Calculated properties

With r2SCAN+rVV10, we obtain for Y2GeSe in No. 141 a real permittivity ε′ at 633 nm of 4.5 and an ε″(633 nm) of 9.9.
Calculations on yttrium zinc selenide (Y2ZnSe) in No. 63 with r²SCAN yield a real permittivity ε′ at 633 nm of -4.8 and an ε″(633 nm) of 7.9.
With r²SCAN, we obtain for the Ca-Rh-Ga compound CaRhGa in No. 62 a real permittivity ε′ at 633 nm of -4.9 and an ε″(633 nm) of 19.
Calculations on the Ba-Mg-Sn compound Ba2MgSn6 in No. 164 with r²SCAN yield a real permittivity ε′ at 633 nm of -0.86 and an ε″(633 nm) of 21.